Computed values

trigonal HfCu2P2 (space group P-3m1), r2SCAN-optimized geometry by HSE06 + Boltzmann transport with a constant relaxation time (remark: the same calculation in r2SCAN missed its lab check on Hall coefficients for a constant mean free path; the mean Hall coefficient's sign depends on the scattering that is assumed) => ordinary weak-field Hall coefficient at 295 K (negative if electron-like) (field along a) -4.81 ×10⁻¹⁰ m³/C, ordinary weak-field Hall coefficient at 295 K (negative if electron-like) (field along c) 36.0 ×10⁻¹⁰ m³/C, ordinary weak-field Hall coefficient at 295 K (negative if electron-like) (averaged over directions) 8.78 ×10⁻¹⁰ m³/C
beta-Ga2O3 (space group C2/m), Zr on Ga's site, charge +1, on the Ga site with 6 O at 1.94 to 2.07 Å, atom: Ga with 4 O at 1.82 to 1.86 Å, 3.3 Å from the defect by HSE06 ΔSCF on r2SCAN geometries (remark: such values missed their lab check, which had only other elements) => core-level Ga 2p binding-energy shift (relative to the same site in the perfect crystal) 0.49 eV, core-level Ga 2p binding-energy shift (relative to the mean over Ga's sites in the perfect crystal) 0.53 eV
the gas-phase dissociative ionization e⁻ + BF(OH2) → B(OH2) + F⁺ + 2 e⁻ by CCSD(T)//ωB97X-D3(BJ) (remark: not checked against measurements; the neutral has a lower form) => thermochemical threshold energy at 0 K 24.98 eV
W (110), bare, reaction MoCl5 → MoCl4* + Cl*, simulation cell cross-section 1.13 nm² by rev-vdW-DF2//r2SCAN+rVV10 (remark: r2SCAN+rVV10 missed its lab check on barriers; its electronic state is in doubt) => transition-state energy (relative to the separated reactants) -6.14 eV
an extra Cu atom in amorphous AlN, charge +1, mean over cells by HSE06 on r2SCAN geometries (remark: not checked against measurements; a learned potential made the glass; a lower path may be missing) => barrier to migrate 10 Å from its lowest site 2.50 eV
cubic BN (space group F-43m), interstitial oxygen atom by DFT-r2SCAN => Bader charge of the O atom (defect charge +1) -1.09 e, Bader charge of the O atom (defect charge 0) -1.22 e, Bader charge of the O atom (defect charge -2) -1.74 e
reaction 4/9 RhAl(s) + AlH(CH3)2(g) → 2/9 Rh2Al5(s) + 1/12 Al4C3(s) + 7/4 CH4(g) by rev-vdW-DF2 (remark: this method missed its lab check, putting depositions too far uphill) => electronic reaction energy -1.83 eV, reaction free energy with each gas at 1 bar (200 °C) -1.83 eV, reaction free energy with each gas at 1 bar (300 °C) -1.86 eV, reaction free energy with each gas at 1 bar (400 °C) -1.87 eV
an isolated pair of neutral O and W atoms, lowest electronic state found, head-on collision, by centre-of-mass energy by scalar-relativistic ωB97M-V (remark: not checked against measurements) => distance of closest approach (at 300 eV) 0.676 Å, distance of closest approach (at 1000 eV) 0.4773 Å, distance of closest approach (at 3000 eV) 0.3248 Å
O atom elimination from Ti(O)H upon gas-phase electron capture to leave the TiH⁻ anion by PBE0-D3(BJ)//ωB97X-D3(BJ) (remark: not checked against measurements) => thermochemical threshold energy at 0 K 6.18 eV
the gas-phase reaction Ca(acnac)2 → Ca(acnac) + acnac, acnac: 4-methylamino-3-penten-2-onato by a collision-limit estimate on r2SCAN-D4//PBE0-D3(BJ) (remark: not checked against measurements) => log10 of an upper bound on the high-pressure rate constant in s⁻¹ (200 °C) -29.7, log10 of an upper bound on the high-pressure rate constant in s⁻¹ (300 °C) -21.0, log10 of an upper bound on the high-pressure rate constant in s⁻¹ (400 °C) -14.8
3R-MoS2 (space group R3m), substitutional tellurium impurity at the sulfur site, 3a site, CN = 3 (Mo), d_avg = 2.40 Å by r2SCAN+rVV10 with HSE06 band edges => only stable charge 0.00 e
electron-impact cracking of NbBr5 gas to NbBr4⁺ + Br + 2e⁻ by PBE0-D3(BJ)//ωB97X-D3(BJ) (remark: not checked against measurements) => thermochemical threshold energy at 0 K 9.66 eV
bare β-Si3N4(10-10), etch step *NH + HBr(g) → Br (on 1 Si) + *NH-H (HBr splitting its H-Br bond; once the site has reacted with 1 HBr), 1.32 nm² cell by HSE06-D3(BJ)//r2SCAN+rVV10 => calculated gap of the thin slab with its surface states (before the step) 2.95 eV, highest occupied level of the slab (before the step, relative to vacuum) -5.80 eV, lowest unoccupied level of the slab (before the step, relative to vacuum) -2.85 eV, calculated gap of the thin slab with its surface states (at the transition state) 2.88 eV
Si3Ge (P-4m2) with Ga on 4.17% of the Si sites (1.5×10²¹ cm⁻³), ordered alloy, periodic array of neutral dopants, site beside 2 Si and 2 Ge, at the undoped r2SCAN lattice, site symmetry mm2, no spin-orbit coupling by HSE06 on r2SCAN geometries (remark: not checked against measurements; another form is close in energy, and other methods may prefer it) => energy of the conduction valley at 0.33 of the way from Γ to Z relative to the band edge (undoped host) 0.180 eV, change on doping in the energy of the conduction valley at 0.33 of the way from Γ to Z relative to the band edge 0.001 eV
dissociation of HfCl4(C2H4)⁻ into HfCl3(C2H4) and Cl⁻ in the gas phase by ωB97M-V//ωB97X-D3(BJ) (remark: not checked against measurements) => dissociation energy at 0 K 2.57 eV
monoclinic HfO2, substitutional vanadium impurity at the hafnium site, μ_tot(q = 0) = 1 μB, μ_tot(q = -1) = 2 μB by DFT-r2SCAN (remark: the host also self-traps holes; such values missed their lab check) => emission width at 0 K (hole capture at charge -1) 0.50 eV